When Cd3HgTe12Zn8 in #1 is calculated with HSEsol, the calculated band gap E_g is 1.77 eV.
We ran r²SCAN+U on Cu2NbO8Sr2Y in #123 and found that its volume is 12.5 Å³ per atom.
We ran r²SCAN on B2Nb3Ru5 in #127 and found that its E_f is -0.52 eV/atom.
We ran r²SCAN on the (10-11) surface plane of Co2FeSc in #166 and found that its work function is 3.34 eV.
We ran r²SCAN+rVV10 on AlBa2NdO5 in #4 and found that its shear modulus of elasticity is 43 GPa and its E-modulus is 107 GPa.
When AsBa2 in #139 is calculated with r²SCAN, the ρ is 5.09 g cm⁻³, the energy relative to the most stable decomposition products is 73 meV atom⁻¹, the cohesive energy is 3.36 eV/atom and the density of states at the Fermi level is 0.48 per eV per atom.
We ran r²SCAN on CdMgPt in #194 and found that its volume is 17.4 Å³ per atom.
We ran r²SCAN+rVV10 on the (101) surface plane of lithium indate in #141 and found that its E_surf is 1.13 J/m^2.
We ran G0W0@r²SCAN on Hg4BeSe5 in I-4 and found that its quasi-particle gap from single-shot GW is 0.52 eV.
When Ga2Mg2S3Te2 in #164 is calculated with the RPA on parting layers (on PBEsol's orbitals, with r²SCAN+rVV10's spacing and relaxation), the exfoliation energy per unit area at the RPA level is 12.4 meV Å⁻².
We ran r²SCAN on Magnéli phase O9V5 in #2 and found that its ρ is 4.74 g cm⁻³, its energy relative to the most stable decomposition products is -1 meV atom⁻¹, its cohesive energy is 6.16 eV/atom and its density of states at the Fermi level is 0.27 per eV per atom.
When kesterite Na2S4SnZn is calculated with r²SCAN, the shear modulus of elasticity is 11 GPa and the E-modulus is 30 GPa.
We ran r²SCAN on V2Te2O9 in Fdd2 and found that its bulk elastic modulus is 39 GPa.
We ran r²SCAN+rVV10 on Rb2Se4Te in #12 and found that its bulk elastic modulus is 21 GPa.
When Y4GeS3 in R-3m is calculated with r²SCAN+rVV10, the calculated band gap E_g is 0.00 eV.
When Cu4Sc3Si4 in #71 is calculated with r²SCAN+rVV10, the crystal elongation from the Wulff construction is 1.01, the flatness of the Wulff construction is 1.1, the relative area of the most exposed facet family in the Wulff construction is 39 %, the mean specific surface energy of the Wulff polyhedron is 1.886 J/m^2, the nanoparticle formation energy (size 5 nm) is -0.444 eV/atom and the Wulff shape sphericity Ψ is 0.95.
We ran the study of doping limits (r²SCAN+rVV10, against HSE06's band edges) on spinel Y2CdSe4 in Fd-3m and found that its n-type pinning energy below the CBM is -0.807 eV and its lowest Fermi level attainable by p-type doping, referenced to the VBM is 0.37 eV.
When IrMoTi2 in #225 is calculated with r²SCAN+rVV10, the shear modulus of elasticity is 95 GPa and the E-modulus is 249 GPa.
When the (101) surface plane of ordered Ba0.5Sr0.5O in #141 is calculated with r²SCAN, the E_surf is 0.64 J/m^2.
When byströmite (magnesium antimonate) (gap: G0W0, wavelength: 589, thickness: 500) is calculated with r²SCAN with independent particles and G0W0's gap, the polarization-dependent absorption edge shift is 0.81 eV, the α at λ = 589 nm is 0.00 per μm, the theoretical maximum solar cell efficiency for a film 500 nm thick is 0.0 %, the IPA optical dielectric constant is 3.44 and the Abbe number is 46.4.
We ran r²SCAN on C5Y4 in #10 and found that its bulk elastic modulus is 107 GPa.
When the (001) surface plane of CuSb3Zr2 in #115 is calculated with the study of adsorption in HSE06+D4 (starting from r²SCAN's structures), the ΔE_ads of H (HSE06-D4) is -0.25 eV.
When Al7Au4Y3 in #71 is calculated with r²SCAN, the magnetic moment per atom is 0.00 μB/atom.
We ran RPBE on ordered Hf0.5Zr0.5 in #187 (remark: −3.18 eV on another face) and found that its RPBE-calculated adsorption energy E_ads for CO is -2.851 eV.
When InLa3O6 in #206 is calculated with HSE06, the calculated smallest valence-to-conduction band separation at the same k-point is 3.33 eV.
We ran r²SCAN+U on gadolinium molybdate in #15 (species: O2) and found that its O2 release energy is 3.88 eV per molecule and its mass of O2 liberated in step 1 per unit mass of starting material is 4.0 %.
We ran r²SCAN+rVV10 on Nb9RhSe20 in #2 and found that its shear modulus of elasticity is 25 GPa and its E-modulus is 61 GPa.
When Al2Mg3N4 in #15 is calculated with HSE06, the calculated smallest valence-to-conduction band separation at the same k-point is 4.13 eV, the ρ is 3.14 g cm⁻³ and the energy relative to the most stable decomposition products is 96 meV atom⁻¹. Experiment gives Al2Mg3N4 (hexagonal) a density of 3.05 g/cm³.
When a neutral N vacancy in ZnTiN2 in Pna21 (N-rich) is calculated with r²SCANh, the formation energy is 3.74 eV.
We ran r²SCAN on C5Ta2Ti4 in #12 and found that its E_f is -0.96 eV/atom.
We ran r²SCAN+rVV10 on Hg8Cd15NbSe16S8 in P1 and found that its volume is 27.6 Å³ per atom.
When the (100) surface plane of grossite CA2 is calculated with r²SCAN, the E_ad (intact H2, r2SCAN) is -0.08 eV.